First-principles data

r²SCAN run on Ta2Nb3N5 (P-6m2), Mo substituting for Ta, 1 in 8 finished: density of states within about 0.4 eV of the Fermi level = 0.074 states/eV per atom
PBEsol run on Au3Ag2Cu7 (P-4m2), manganese incorporated on the copper sublattice (site 2 of 4), 14.3% Mn-doped finished: density of states within about 0.4 eV of the Fermi level = 0.357 states/eV per atom, spin polarisation near the Fermi level = -27.18 %, net spin moment of the cell = 4.271 μB, largest spin moment on one atom = 3.881 μB
PBEsol run on AuInSn2 (P4mm), Ag substituting for Au, 12.5% Ag (remark: doubtful) finished: density of states within about 0.4 eV of the Fermi level = 0.381 states/eV per atom
PBEsol run on Li4Fe4S4Te3Se (P3m1) finished: density of states within about 0.4 eV of the Fermi level = 0.633 states/eV per atom
PBEsol run on SnGe (R-3m), Ga substituting for Sn, 1 in 14 finished: density of states within about 0.4 eV of the Fermi level = 0.130 states/eV per atom
r²SCAN run on IrPt3Si4 (Pm), manganese incorporated on the iridium sublattice, 1 out of 4 finished: density of states within about 0.4 eV of the Fermi level = 0.225 states/eV per atom, spin polarisation near the Fermi level = -3.33 %, net spin moment of the cell = 1.526 μB, largest spin moment on one atom = 1.744 μB
revTPSS run on WAl5 (P6322), neutral tungsten-site vacancy, 36-atom simulation cell finished: density of states within about 0.4 eV of the Fermi level = 0.267 states/eV per atom
optB86b-vdW run on Si2GeSn (P3m1), carbon incorporated on the germanium sublattice (next to 1 Si and 3 Sn), 1 out of 8 finished: density of states within about 0.4 eV of the Fermi level = 0.086 states/eV per atom
PBE run on YAgSi (P-62m) (remark: doubtful: the average over energy may be far from the value at the Fermi level itself, and can even change the other way) finished: density of states within about 0.4 eV of the Fermi level = 0.204 states/eV per atom
LDA run on MgCuPI (Pmm2), tellurium incorporated on the phosphorus sublattice, 12.5% Te-doped (remark: doubtful) finished: density of states within about 0.4 eV of the Fermi level = 0.342 states/eV per atom
PBEsol run on TaNbC (P3m1) finished: density of states within about 0.4 eV of the Fermi level = 0.373 states/eV per atom
optB88-vdW run on HfPtS2Te2 (Pm), phosphorus incorporated on the sulfur sublattice (next to 1 Hf and 2 Pt), 1 out of 8 finished: density of states within about 0.4 eV of the Fermi level = 0.247 states/eV per atom
PBEsol run on cupric oxide (P63mc), gallium incorporated on the copper sublattice, 25% Ga-doped (remark: doubtful) finished: density of states within about 0.4 eV of the Fermi level = 0.679 states/eV per atom
LDA run on Ni3Zn2Al (P4/mmm), neutral nickel-site vacancy (14-fold site), 24-atom simulation cell finished: density of states within about 0.4 eV of the Fermi level = 0.468 states/eV per atom
PBEsol run on Be (P63/mmc) finished: density of states within about 0.4 eV of the Fermi level = 0.067 states/eV per atom
LDA run on titanium nitride (I4/mmm) finished: density of states within about 0.4 eV of the Fermi level = 0.420 states/eV per atom
PBEsol run on Pt2AgZn (Pmmm), under +1% of biaxial strain in the (100) plane ({100} on the underlying tetragonal axes) finished: density of states within about 0.4 eV of the Fermi level = 0.384 states/eV per atom
LDA run on siderite (iron carbonate) (R-3c) finished: density of states within about 0.4 eV of the Fermi level = 0.722 states/eV per atom, spin polarisation near the Fermi level = -99.99 %, largest spin moment on one atom = 3.388 μB [experiment: ordered moment = 5 μB (calcite type, for Fe, neutron diffraction)]
PBEsol run on Hf4C3N (Pm-3m) finished: density of states within about 0.4 eV of the Fermi level = 0.191 states/eV per atom
PBE run on Mg6Sb2PAs (C2/m) finished: density of states within about 0.4 eV of the Fermi level = 0.164 states/eV per atom
PBE run on B2 CoFe (Pm-3m), neutral iron-site vacancy, 32-atom simulation cell finished: density of states within about 0.4 eV of the Fermi level = 0.562 states/eV per atom, spin polarisation near the Fermi level = -47.08 %, net spin moment of the cell = 69.65 μB, largest spin moment on one atom = 2.840 μB
PBEsol run on Zr3Ag (P4/mmm), biaxially strained by -1% in the (001) plane finished: density of states within about 0.4 eV of the Fermi level = 1.214 states/eV per atom
PBEsol run on B2 ruthenium aluminide finished: density of states within about 0.4 eV of the Fermi level = 0.738 states/eV per atom
TPSS run on Ir4GeSi3 (Pmc21) (remark: doubtful) finished: density of states within about 0.4 eV of the Fermi level = 0.407 states/eV per atom
PBEsol run on fcc thorium finished: density of states within about 0.4 eV of the Fermi level = 1.321 states/eV per atom
rSCAN run on AlB2-type YB2 (P6/mmm) finished: density of states within about 0.4 eV of the Fermi level = 0.293 states/eV per atom
PBEsol run on Cd3SeTe2 (C2), neutral tellurium-site vacancy, 24-atom simulation cell (remark: doubtful: the average over energy may be far from the value at the Fermi level itself, and can even change the other way) finished: density of states within about 0.4 eV of the Fermi level = 0.028 states/eV per atom
PBEsol run on nickel disilicide (I4/mcm), biaxially strained by +0.8% in the (001) plane finished: density of states within about 0.4 eV of the Fermi level = 0.312 states/eV per atom
r²SCAN run on Nb4C3N (P-6m2), tungsten incorporated on the niobium sublattice (next to 6 C), 12.5% W-doped finished: density of states within about 0.4 eV of the Fermi level = 0.569 states/eV per atom
PBEsol run on TaMoC2 (P-6m2), neutral tantalum-on-molybdenum antisite defect, 36-atom simulation cell finished: density of states within about 0.4 eV of the Fermi level = 0.544 states/eV per atom
PBE+D2 run on Ti2Cl3I2Br (Pm) finished: density of states within about 0.4 eV of the Fermi level = 0.499 states/eV per atom, largest spin moment on one atom = 0.008 μB
r²SCAN run on Ta2W4CN5 (Cm), O substituting for N (site 2 of 5), 20% O finished: density of states within about 0.4 eV of the Fermi level = 0.302 states/eV per atom